compound & functional & remark & Ea for hopping on the upper terrace [eV] & diffusion barrier for hopping along the lower step edge [eV] & barrier for adatom descent by rolling over the step edge, from the upper-edge site [eV] & EES (hopping), descent saddle relative to terrace saddle [eV] & step-edge exchange barrier for downward transport, referenced to the adatom at the upper edge [eV] & Schwoebel barrier for exchange at the step edge (descent saddle less terrace saddle) [eV] \\
\hline
single Ir atom adsorbed at a close-packed step of Cu(100) & RPBE & the same calculation in r2SCAN+rVV10 missed its lab check on barriers; the adatom is metastable, as it's lower once it enters or rearranges the surface & 1.106 & 0.542 & 1.667 & 0.551 & 0.435 & -0.681 \\
Rh/Rh(111), single adatom at an A-type step with alternating Rh and Sb edge atoms & r2SCAN+rVV10 & this method missed its lab check on barriers; the adatom is metastable, as it's lower once it enters or rearranges the surface; the slab's magnetism may be an artefact; the added element's arrangement is assumed & 0.109 & 0.631 & 0.646 & 0.879 & 0.004 & 0.237 \\